First-principles data

1. BaSr3Hf4O12 [Amm2]: DFT (PBEsol) V/N 14 Å^3/atom